Simulation summary

With HISS, we obtain for ZrPtAg (I4mm) (remark: without LO-TO splitting) a maximum zone-center phonon frequency (no LO-TO splitting) of 213 cm⁻¹. Calculations on Au2HgGeS2Se2 (C2) with DFT (PBEsol) (remark: without LO-TO splitting) yield a maximum zone-center phonon frequency (no LO-TO splitting) of 373 cm⁻¹. Calculations on Cu2CdGeSeTe3 (Cm) (+1.5% biaxial strain in the (001) plane, other dimensions held) with DFT (r2SCAN) (remark: without LO-TO splitting) yield a maximum zone-center phonon frequency (no LO-TO splitting) of 224 cm⁻¹. Calculations on Hf3TiIn (Imm2) (+3% uniaxial strain along [100]) with DFT (PBEsol) (remark: without LO-TO splitting) yield a maximum zone-center phonon frequency (no LO-TO splitting) of 221 cm⁻¹. With DFT (r2SCAN), we obtain for LuScIn2N4 (P2/m) (remark: without LO-TO splitting) a maximum zone-center phonon frequency (no LO-TO splitting) of 609 cm⁻¹. Calculations on Hf3Te (Pm-3n) with DFT (r2SCAN) (remark: without LO-TO splitting) yield a maximum zone-center phonon frequency (no LO-TO splitting) of 192 cm⁻¹. With HISS, we obtain for Zr2Ti2GeSi (P4mm) (-1% biaxial strain in the (001) plane) (remark: without LO-TO splitting) a maximum zone-center phonon frequency (no LO-TO splitting) of 368 cm⁻¹. With hybrid DFT (HSE06), we obtain for MoCu2Al (P4/mmm) (remark: without LO-TO splitting) a maximum zone-center phonon frequency (no LO-TO splitting) of 375 cm⁻¹. With DFT (PBEsol), we obtain for In3GaAsSb3 (R3m) (on the lattice of In3GaPSb3) (remark: without LO-TO splitting) a maximum zone-center phonon frequency (no LO-TO splitting) of 214 cm⁻¹. With hybrid DFT (HSE06), we obtain for BaScIn2 (P4/mmm) (remark: without LO-TO splitting) a maximum zone-center phonon frequency (no LO-TO splitting) of 162 cm⁻¹. Calculations on scheelite CaWO4 (at p = 12 GPa) with DFT (PBEsol) (remark: without LO-TO splitting) yield a maximum zone-center phonon frequency (no LO-TO splitting) of 929 cm⁻¹. As measured, CaWO4 (scheelite, I41/a) at ambient pressure has a highest zone-centre phonon of 912 cm⁻¹ (single crystal, Raman, Ag mode). Calculations on Li2CrO2 (P-3m1) with DFT (PBEsol) (remark: not the ground state; without LO-TO splitting) yield a maximum zone-center phonon frequency (no LO-TO splitting) of 670 cm⁻¹. With DFT (r2SCAN), we obtain for beta-Sn (remark: without LO-TO splitting) a maximum zone-center phonon frequency (no LO-TO splitting) of 126 cm⁻¹. In experiments on it, the highest zone-centre phonon is 126.6 cm⁻¹ (β-Sn, Γ5 mode, zero-pressure value of fit to pressure data, Raman spectroscopy). Calculations on chalcopyrite ZnSiN2 (biaxially strained by -1% in the (110) plane) with hybrid DFT (HSE06) (remark: without LO-TO splitting) yield a maximum zone-center phonon frequency (no LO-TO splitting) of 917 cm⁻¹. Calculations on Ag4CaBi2 (R-3m) with DFT (PBEsol) (remark: without LO-TO splitting) yield a maximum zone-center phonon frequency (no LO-TO splitting) of 160 cm⁻¹. With DFT (PBEsol), we obtain for KInSe2 (P-3m1) (constrained to the KScSe2 lattice) (remark: without LO-TO splitting) a maximum zone-center phonon frequency (no LO-TO splitting) of 205 cm⁻¹. With DFT (PBEsol), we obtain for Ba4SbTe2I (I4/mmm) (remark: without LO-TO splitting) a maximum zone-center phonon frequency (no LO-TO splitting) of 120 cm⁻¹. Calculations on BaMgLa2O5 (Immm) with MACE-MPA-0 (machine-learned potential) (remark: without LO-TO splitting) yield a maximum zone-center phonon frequency (no LO-TO splitting) of 656 cm⁻¹. Calculations on Rb2LiInF6 (Fm-3m) with B1WC (remark: without LO-TO splitting) yield a maximum zone-center phonon frequency (no LO-TO splitting) of 503 cm⁻¹. Calculations on CaZn2SSe2 (I-4m2) with PET-OMAD-S (machine-learned potential) (remark: without LO-TO splitting) yield a maximum zone-center phonon frequency (no LO-TO splitting) of 293 cm⁻¹. With Stillinger-Weber (force field), we obtain for CdHg5S4Te2 (P3m1) (uniaxial strain ∥ [11-20]: +3%, transverse dimensions constant) (remark: without LO-TO splitting) a maximum zone-center phonon frequency (no LO-TO splitting) of 348 cm⁻¹. With DFT-LDA, we obtain for TeAsI (P3m1) (remark: without LO-TO splitting) a maximum zone-center phonon frequency (no LO-TO splitting) of 222 cm⁻¹. With hybrid DFT (HSE06), we obtain for PdAgC2 (R-3m) (remark: without LO-TO splitting) a maximum zone-center phonon frequency (no LO-TO splitting) of 687 cm⁻¹. Calculations on YLiSSe (Cmm2) with MACE-MPA-0 (machine-learned potential) (remark: without LO-TO splitting) yield a maximum zone-center phonon frequency (no LO-TO splitting) of 334 cm⁻¹. Calculations on B3P2N (P3m1) with PET-OMat-S (machine-learned potential) (remark: without LO-TO splitting) yield a maximum zone-center phonon frequency (no LO-TO splitting) of 1086 cm⁻¹. Calculations on BaNi3Cu2 (P6/mmm) with hybrid DFT (HSE06) (remark: without LO-TO splitting) yield a maximum zone-center phonon frequency (no LO-TO splitting) of 257 cm⁻¹. Calculations on Mg2YCu2 (I4/mmm) with hybrid DFT (HSE06) (remark: without LO-TO splitting) yield a maximum zone-center phonon frequency (no LO-TO splitting) of 327 cm⁻¹. Calculations on MnFePt (Imm2) (on the lattice of MnFeNi) with DFT (PBEsol) (remark: doubtful; without LO-TO splitting) yield a maximum zone-center phonon frequency (no LO-TO splitting) of 325 cm⁻¹. Calculations on ScNbCr4 (F-43m) with DFT (r2SCAN) (remark: without LO-TO splitting) yield a maximum zone-center phonon frequency (no LO-TO splitting) of 368 cm⁻¹. With DFT (r2SCAN), we obtain for ordered Mg0.8Zn0.2Se (R3m) (remark: without LO-TO splitting) a maximum zone-center phonon frequency (no LO-TO splitting) of 336 cm⁻¹. Calculations on LaRu2SiAs (I4mm) with DFT (PBEsol) (remark: without LO-TO splitting) yield a maximum zone-center phonon frequency (no LO-TO splitting) of 378 cm⁻¹. Calculations on Ba2CaZn3O3S3 (R3) (biaxially strained by -4.5% in the (0001) plane, cell otherwise fixed) with DFT (PBEsol) (remark: without LO-TO splitting) yield a maximum zone-center phonon frequency (no LO-TO splitting) of 579 cm⁻¹.